r2SCAN+rVV10 with HSE06 band edges gives K(110) in contact with GaN(10−10) an electron barrier of 0.72 eV.
r2SCAN+rVV10 with HSE06 band edges predicts that Pd(001) in contact with NaTaO3(001) has an electron barrier of 0.90 eV.
a dielectric-dependent hybrid + spin-orbit coupling predicts that β-Al0.25Ga1.75O3/β-Al1.25In0.25Ga0.5O3 on β-Al1.25In0.25Ga0.5O3(010) has an electron barrier from the first layer into the second of 0.486 eV, a calculated first layer's gap of 5.378 eV and a calculated second layer's gap of 6.031 eV.
r2SCAN+rVV10 with HSE06 band edges gives I-4 InPS4(100) deposited on P21/c La2Si2O7(001) a valence offset (film less substrate) of 1.61 eV and a conduction offset (film less substrate) of -1.87 eV.